Calculations on Cd2SSe in P3m1 with HSE06@PBE yield a calculated minimum direct band gap of 1.582 eV.
With DFT (LDA), we obtain for GaAl2NAs2 in Imm2 a mean density of states in a window of roughly ±0.2 eV centred on EF of 0.030 states/eV per atom.
With vdW-DF-C09, we obtain for zinc-blende SiGe in F-43m (at 4 GPa) a calculated electronic band gap of 0.55 eV. Measurements on Si0.5Ge0.5 (alloy, amorphous) find an optical gap of 1.45 eV (film, hydrogenated a-Si,Ge:H, about 50 at.% Ge, glow discharge, Tauc plot).
Calculations on Ca2Ti2MnO8 in C2/m with optB86b-vdW yield a net spin moment of 0.23 μ_B/atom.
Calculations on Sr2TiMoO6 in I4/m with PBEsol+U yield a mean density of states in a window of roughly ±0.2 eV centred on EF of 0.246 states/eV per atom, a near-EF spin polarization of 92.87 % and a maximum local spin moment of 1.326 μ_B.
Calculations on Rb2PbCdBr6 in P4/mmm with AM05 yield a V/N of 38.2 Å^3/atom.
Calculations on Sr2NiMoO6 in I4/m (+3% uniaxial strain along [100], other dimensions held) with DFT-PBEsol (remark: doubtful) yield an electron band mass of 0.66 m0.
Calculations on SnW3Se6Te2 in Pm with PBE+D3(BJ) yield an enthalpy of formation of -0.20 eV/atom.